First-principles data

KBiO2 in C2/c by r²SCAN+rVV10 -> density 6.31 g/cm³, energy above competing phases -46 meV/atom, cohesive energy 3.84 eV/atom
EuMg2 in P6/mmm by DFT-PBE -> density 3.84 g/cm³, energy above competing phases 51 meV/atom, cohesive energy 1.72 eV/atom, states at Fermi level 1.02 per eV per atom
NiAsTe in P213 by r²SCAN+rVV10 -> density 7.80 g/cm³, energy above competing phases 54 meV/atom, cohesive energy 3.71 eV/atom, states at Fermi level 0.47 per eV per atom
beta-Mn$_2$V$_2$O$_7$ in C2/m by r²SCAN+U -> density 3.85 g/cm³ [experiment: density 3.79 g/cm³ (thortveitite type, pycnometry)]
CuCl in P2$_1$, spin polarization neglected by DFT (r2SCAN) -> density 2.45 g/cm³, cohesive energy 3.11 eV/atom [experiment: CuCl (F-43m): cohesive energy 596 kJ/mol (heats of formation); CuCl (nantokite, F-43m): density 4.136 g/cm³ (synthetic)]
Hg$_4$OF$_2$ in Cc by r²SCAN+rVV10 -> density 10.07 g/cm³, energy above competing phases 20 meV/atom
ReAlSi in P4/mmm by DFT (r2SCAN) -> density 9.91 g/cm³, cohesive energy 5.71 eV/atom, states at Fermi level 0.09 per eV per atom
LiRhCl$_4$ in P2/c by DFT (r2SCAN) -> density 3.40 g/cm³, energy above competing phases 69 meV/atom, cohesive energy 3.24 eV/atom